Computed values

MgSc2Ni (space group P4/mmm), Zn substitutional on Mg (Zn_Mg), 1 in 8 by DFT-PBEsol → density of states within about 0.4 eV of the Fermi level 0.805 states/eV per atom
D88 pentatitanium trisilicide, Nb substitutional on Ti (Nb_Ti) (8-fold site), 1 in 30 by DFT-PBEsol → substitution energy 0.26 eV
FeRh2Ge (space group I4/mmm), (100) surface, 4.0 Å film by DFT-HSE06 (remark: doubtful: it includes the strain energy of another functional's geometry) → surface energy 1.87 J/m2
WFe2Al (space group P4/mmm), (110) surface, 16.1 Å film by BLYP → work function 4.06 eV
Nb5Te4 (space group I4/m), (101) surface, 6.8 Å film by DFT-HSE06 → density of states within about 0.2 eV of the Fermi level 0.369 states/eV per atom
ordered GaP0.625Sb0.375 (space group R3), neutral Sb antisite on the Ga site (Sb_Ga) (next to 4 P), 32-atom cell, from the pure elements by r2SCAN+D4 → defect formation energy 0.93 eV
CN (space group Pnnm), Ni substitutional on N (Ni_N), 1 in 24 by DFT-HSE06 → computed widest gap near the Fermi level 2.310 eV, computed gap between filled and empty levels 2.310 eV, net spin moment of the cell 1 μB, largest spin moment on one atom 0.288 μB
GaAlNAs (space group Pmn2_1), (100) facet, 3.5 Å film by HISS → electron affinity 3.20 eV